{"compound": "TiMo2S2Se4", "space_group": "P3m1, no. 156", "method": "rMS-RPBEl", "D(E) averaged from about 0.2 eV below to about 0.2 eV above EF [states/eV per atom]": 0.241}
{"compound": "Sr2Mg3GaSn4", "space_group": "P-4m2", "method": "r2SCAN-L", "remark": "doubtful", "D(E) averaged from about 0.2 eV below to about 0.2 eV above EF [states/eV per atom]": 0.230}